At the r²SCAN level, W2AlC (P63/mmc) shows an electronic DOS in a window of about ±0.2 eV centered on the Fermi energy of 0.599 states/eV per atom. At the DFT-LDA level, ordered Hg0.8Zn0.2Se (R-3m) shows an electronic DOS in a window of about ±0.2 eV centered on the Fermi energy of 0.422 states/eV per atom. At the DFT-LDA level, Ni3CoSn3 (Cm) shows an electronic DOS in a window of about ±0.2 eV centered on the Fermi energy of 0.860 states/eV per atom, a DOS spin polarization near EF of -28.39 % and a highest spin magnetic moment among all atomic sites of 0.914 μB. At the TPSS level, Pd2CuAl (Fm-3m) shows an electronic DOS in a window of about ±0.2 eV centered on the Fermi energy of 0.421 states/eV per atom and a mean carrier speed at the Fermi energy of 7.268 10⁵ m/s. According to GGA-PBEsol, SrYMg4Pt2 (Amm2) (uniaxial strain ε = +2% along [100]) has an electronic DOS in a window of about ±0.2 eV centered on the Fermi energy of 0.558 states/eV per atom, a total energy per atom referenced to zero strain of 1.628 meV per atom and an axial stress under uniaxial loading (tensile positive) of 1.138 GPa. According to TASK, BaFeGeO6 (P312) (in the BaRuGeO6 lattice) has an electronic DOS in a window of about ±0.2 eV centered on the Fermi energy of 0.701 states/eV per atom, a DOS spin polarization near EF of 99.27 % and a highest spin magnetic moment among all atomic sites of 2.937 μB. According to OFR2, LiS8 (Cm) (at 1.5 GPa) has an electronic DOS in a window of about ±0.2 eV centered on the Fermi energy of 0.207 states/eV per atom. According to WC, Ba4Zn3Al (Pmm2) (shear strain of +2.25% between the [100] and [001] directions) has an electronic DOS in a window of about ±0.2 eV centered on the Fermi energy of 0.700 states/eV per atom. According to r²SCAN+SOC, Cu5Zn4In (P4/mmm) (uniaxial strain ε = -0.8% along [110]) has an electronic DOS in a window of about ±0.2 eV centered on the Fermi energy of 0.218 states/eV per atom. At the LAK level, Ca2Pd3AgIn4 (P-4m2) (remark: doubtful) shows an electronic DOS in a window of about ±0.2 eV centered on the Fermi energy of 0.449 states/eV per atom. At the rev-vdW-DF2 level, LiCu3 (Pm-3m) shows an electronic DOS in a window of about ±0.2 eV centered on the Fermi energy of 0.323 states/eV per atom, a mean carrier speed at the Fermi energy of 7.908 10⁵ m/s, a VRH shear modulus G of 38.39 GPa, an isotropic Young's modulus in the Voigt–Reuss–Hill (VRH) scheme of 101.8 GPa, an elastic stiffness coefficient c11 of 123.1 GPa and an elastic stiffness coefficient c12 of 84.60 GPa. At the HSE level, Fe6PtNi2 (P-3m1) shows an electronic DOS in a window of about ±0.2 eV centered on the Fermi energy of 0.358 states/eV per atom, a DOS spin polarization near EF of -38.47 % and a highest spin magnetic moment among all atomic sites of 3.336 μB. At the r²SCAN+rVV10 level, AuSnBi (I4mm) shows an electronic DOS in a window of about ±0.2 eV centered on the Fermi energy of 0.388 states/eV per atom and a mean carrier speed at the Fermi energy of 9.276 10⁵ m/s. According to GGA-PBEsol, V4N (Pm-3m) (+1% biaxial strain in the (110) plane) has an electronic DOS in a window of about ±0.2 eV centered on the Fermi energy of 1.180 states/eV per atom, a total energy per atom referenced to zero strain of -0.452 meV per atom and an average in-plane stress (σxx + σyy)/2 (tensile > 0) of -0.481 GPa. At the GGA-PBEsol level, BaCd2Al (Cmcm) shows an electronic DOS in a window of about ±0.2 eV centered on the Fermi energy of 0.603 states/eV per atom. At the r²SCAN level, MgCrFe2B4 (Pmmm) shows an electronic DOS in a window of about ±0.2 eV centered on the Fermi energy of 0.317 states/eV per atom, a DOS spin polarization near EF of -17.23 % and a highest spin magnetic moment among all atomic sites of 1.628 μB.